## amorphous InGaZnO4 with 6.9 OH per nm², Cl atom (in ClHSi; bonded to Si; accepting an H bond from O) of the adsorbed product of the step O-H* + O-SiHCl2* → (O)2SiHCl* + HCl (earlier: SiHCl3 binds at O-H and loses Cl as HCl), coverage 0.86 per nm²
r2SCAN ΔSCF on r2SCAN+rVV10 geometries results
remark: not checked against measurements; one small patch, and a learned potential made the glass; the surface is metastable, as it has a lower form; the product may have lower forms
ΔE_B(Cl 2p3/2) relative to Si-bonded Cl in SiHCl3 gas: -2.08 eV
initial-state contribution to the chlorine 2p3/2 chemical shift from chlorine bonded to silicon in SiHCl3 vapour: -0.86 eV
final-state effect on the Cl 2p3/2 core-electron binding energy shift from Cl bonded to Si in gaseous SiHCl3: -1.22 eV

## gaseous PbBr, name: lead monobromide
ωB97X-D3(BJ) results
internuclear separation R(Pb–Br): 2.577 angstrom

## amorphous HfO2 surface at a coverage of 6.7 OH per nm², C atom (bonded to 3 H and N; one of 8 alike) of intact adsorbed Sn(NMe2)4, coverage 0.84 per nm²
PBEsol ΔSCF on r2SCAN+rVV10 geometries results
remark: its lab check passed, but had no case like this; one small patch, and a learned potential made the glass; at best metastable, as a reacted form is lower; a bond of the surface opens
binding energy E_b of the carbon 1s level with respect to the vacuum level of the surface without adsorbates (calibrated to one measured line): 290.39 eV

## Sr-doped tetragonal (P42/nmc) HfO2 with Sr on 3.12% of cation sites and compensating vacancies on 1.56% of O sites, clamped to the polar phase's (111) plane at -3% biaxial strain, in its own lowest orientation, one quasi-random Hf31SrO63 cell
r2SCAN results
remark: not checked against measurements; the tetragonal cell is distorted, and is tetragonal only on average
orientationally averaged ε_∞: 4.59

## isolated neutral Sn–Ba atom pair, lowest electronic state found, relative to the separate atoms
scalar-relativistic Hartree-Fock results
remark: not checked against measurements
energy relative to the separated atoms at R = 2.4 Å: 2.734 eV
energy relative to the separated atoms at R = 2.6 Å: 0.797 eV
energy relative to the separated atoms at R = 2.8 Å: -0.382 eV

## P at the Σ5 (310)[001] symmetric tilt grain boundary in fcc Rh, substituting on the most compressed Rh site, one solute atom per 0.91 nm²
r2SCAN results
remark: this method missed its lab check
E_seg vs. substitutional solute in bulk Rh (E_seg < 0: segregation favored): -0.20 eV

## non-crystalline In–Ga–Zn oxide with [In]:[Ga]:[Zn] = 1:3:2, In atom (bonded to 5 O; 3.90 Å from the defect) at interstitial H (charge -1; as a hydroxyl; nearest metals Zn at 2.4 Å, Zn at 2.5 Å, Ga at 2.5 Å, Zn at 2.8 Å and In at 3.1 Å)
r2SCAN results
remark: such values missed their lab check, which had only other elements; a learned potential made the glass; metals trap two of the electrons, and in HSE06 such forms are almost never as stable as charge +1; includes a lasting rearrangement of the glass
¹¹⁵In C_Q: -246 MHz
asymmetry parameter η of the electric field gradient tensor: 0.52

## β-silicon nitride, O_i-O_i associate, charge 0, C1 symmetry, atom: the defect's O with the longer distance to its nearest Si, with 2 Si as neighbours
r2SCAN results
remark: further local modes may be missing
on-site force constant along the stiffest axis (all other atoms fixed): 49.9 eV/Å²
intermediate principal value of the onsite force-constant tensor Φ_ii (all other atoms clamped): 17.0 eV/Å²
smallest eigenvalue of the on-site force-constant matrix with all other atoms held fixed: 10.3 eV/Å²

## surface reaction TaCl5* + H* → TaCl4* + HCl* on the Si-terminated TaSi2(10-12) surface
harmonic transition-state theory on RPBE//rev-vdW-DF2 results
log10 of the site-normalized forward rate constant in s⁻¹ at unit coverages, 200 °C: -3.3
log10 of the site-normalized forward rate constant in s⁻¹ at unit coverages, 300 °C: -0.3
log10 of the site-normalized forward rate constant in s⁻¹ at unit coverages, 400 °C: 1.8
common logarithm of the rate constant of the back reaction in s⁻¹ per site, at 300 °C and unit coverages: 3.5

## B-doped wurtzite AlN (8.33% of cations replaced), dopants in full columns along [0001], stress-free, Al44B4N48 cell, single domain
LDA results
remark: not checked against measurements
elastic stiffness constant C11: 415 GPa
elastic stiffness constant C12: 149 GPa
elastic stiffness constant C13: 119 GPa
elastic stiffness constant C33: 380 GPa
elastic stiffness constant C44: 123 GPa

## H-covered diamond(111), neutral Sn atom on C's site, 0.88 nm² cell
r2SCAN+rVV10 results
remark: charges from the smooth valence density
Bader charge of the Sn atom (in the eighth atomic layer): 1.68 e

## bare W(110) surface, reaction HfCl4 → HfCl3* + Cl* at a full inhibitor layer of butyltrihydroxysilane (bound by Si(nBu)(OH)3 → SiC4H11O3* + ½ H2; 5.4 per nm²), 1.48 nm² cell, gas at 10 Pa
transition-state theory on rev-vdW-DF2//r2SCAN+rVV10 results
remark: not checked against measurements; from a constrained structure, not a true saddle; the final products' energy is unknown; the inhibitors move aside, over an unknown barrier; the top may be a constrained point on the way into the layer; with estimated vibrations
log10(r_net / s⁻¹) per site at 150 °C, competing reactions neglected: -40.4
log10(r_net / s⁻¹) per site at 250 °C, competing reactions neglected: -32.9
log10(r_net / s⁻¹) per site at 350 °C, competing reactions neglected: -27.8

## SrAu3Ge in P4/nmm, r2SCAN structure
r2SCAN + SOC + Boltzmann transport with a constant mean free path results
remark: not checked against measurements
transverse orbital magnetoresistance Δρ/ρ at Bλ = 100 T nm (averaged over three axes): 2.6 %
transverse orbital magnetoresistance Δρ/ρ at Bλ = 1000 T nm (averaged over three axes): 75 %
longitudinal orbital magnetoresistance Δρ/ρ at Bℓ = 100 T nm, averaged over three axes: 0.94 %
longitudinal orbital magnetoresistance Δρ/ρ at Bℓ = 1000 T nm, averaged over three axes: 20 %

## gaseous Ru(CO)4(SMe2)⁻, doublet, in loosely held pieces, anion of: tetracarbonyl(dimethyl sulfide)ruthenium
ωB97X-D3(BJ) results
zero-point energy E_ZP: 2.949 eV

## reaction Co(tmeda)(C2H5)Cl* + H* → Co(tmeda)Cl* + C2H6* on Al/Co-terminated CoAl(110), tmeda: tetramethylethylenediamine
harmonic transition-state theory on r2SCAN+rVV10//rev-vdW-DF2 results
remark: the same calculation in rev-vdW-DF2 missed its lab check on barriers; the energy of spin polarization is rev-vdW-DF2's; the program warned about an electronic state; the slab's lower magnetic state isn't used
log10 of the site-normalized forward rate constant in s⁻¹ at unit coverages, 200 °C: -0.4
log10 of the site-normalized forward rate constant in s⁻¹ at unit coverages, 300 °C: 2.0
log10 of the site-normalized forward rate constant in s⁻¹ at unit coverages, 400 °C: 3.7
common logarithm of the rate constant of the back reaction in s⁻¹ per site, at 300 °C and unit coverages: -4.1

## NiAl (CsCl structure) Σ3 (112)[1-10] STGB containing interstitial B, 1.24 solute atoms per nm²
r2SCAN results
remark: not checked against measurements
lowest segregation energy relative to the same kind of site in bulk NiAl (negative if bound): -1.83 eV

## adsorbed NH2NH on Mo(110) with preadsorbed Cl at 8.9 atoms/nm², 1.12 nm² cell
optB88-vdW//rev-vdW-DF2 results
remark: the same calculation in rev-vdW-DF2 missed its lab check on clean surfaces; the layer rearranges into a higher form than its reference, and a lower one may exist
formation energy referenced to gas-phase NH3 and H2: 1.15 eV
ΔΔE_ads vs. clean surface (positive = weaker binding): 1.55 eV

## calcium-doped wurtzite ZnO (8.33% of cation sites), (0001) film at +2% biaxial strain, one quasi-random Zn44Ca4O48 cell
r2SCAN results
remark: not checked against measurements
piezoelectrically stiffened longitudinal sound velocity along the c axis: 5.91 km s⁻¹

## gas-phase ion-pair formation e⁻ + Fe(CO)3(SMe2) → Fe(CO)3⁻ + Me2S⁺ + e⁻
PBE0-D3(BJ)//ωB97X-D3(BJ) results
remark: not checked against measurements; a ground state's spin is unsure
0 K thermochemical threshold energy: 8.14 eV

## amorphous Ga-Zn oxide (Ga:Zn = 1:2), Ga atom (neighbours O at 1.91, 1.93, 1.93, 1.96 and 1.97 Å; nearest metal Zn at 2.77 Å; 3.17 Å from the defect) at interstitial H (charge +1; as a hydroxyl; nearest metals Zn at 2.5 Å, Zn at 2.5 Å, Zn at 2.7 Å, Zn at 2.9 Å and Zn at 3.2 Å)
r2SCAN ΔSCF results
remark: not checked against measurements; a learned potential made the glass; includes a lasting rearrangement of the glass; without the cell's charged background, about 0.2 eV higher per unit of positive charge
Ga 2p core-level shift (CLS) from the mean Ga binding energy in the pristine film: -0.13 eV

## N on O's site in amorphous In-Ga-Zn oxide (In:Ga:Zn = 2:3:1), charge +1, as N bonded to an O, with O bonded to Ga at 2.01 Å, In at 2.12 Å, In at 2.37 Å, and N bonded to Ga at 1.95 Å, Zn at 1.98 Å, In at 2.18 Å
r2SCAN results
remark: a learned potential made the glass
O-N bond length: 1.574 angstrom
wavenumber of the highest harmonic normal mode of the defect in a frozen host: 731 cm^-1
Bader charge of that O: -0.95 e
Bader charge of that N: -0.91 e

## non-crystalline In–Ga–Zn oxide with [In]:[Ga]:[Zn] = 4:2:3, O atom (bonded to 1 In, 1 Ga and 2 Zn; to 2 In and 2 Zn without the defect; 2.65 Å from the defect) at an O vacancy (charge +2; the missing O was bonded to 1 In, 1 Ga and 1 Zn; nearest metals Zn at 2.2 Å, In at 2.2 Å, Ga at 2.3 Å, Zn at 3.3 Å and In at 3.4 Å)
HSE06 on r2SCAN geometries results
remark: such values missed their lab check; a learned potential made the glass
¹⁷O quadrupolar coupling constant C_Q: 2.68 MHz

## rutile TiO2 with 1 Ti replaced by Lu and 1 O by F in a supercell of 8 formula units, lowest arrangement found, stress-free, space group Imm2, the ideal rutile cell's axes a ≤ b
PBEsol results
remark: the same calculation in r2SCAN+rVV10 missed its lab check; undoped rutile TiO2 comes out much too soft
soft-mode frequency ω_s in the a direction: 96 cm^-1
ω_soft (E ∥ b): 96 cm^-1
soft-mode frequency (E ∥ c): 119 cm^-1
fractional soft-mode contribution to ε_ion along a: 0.12
ratio of the soft-mode dielectric strength to the ionic permittivity along b: 0.12
ratio of the soft-mode dielectric strength to the ionic permittivity along c: 0.15

## Pca2₁ Hf0.5Zr0.5O2 with 12.5% Ce on the cation sites, (111) film at -2% biaxial strain, one quasi-random Hf14Zr14Ce4O64 cell
r2SCAN+rVV10 results
theoretical density: 8.231 g/cm3
effective polar vibrational mode frequency: 300 cm^-1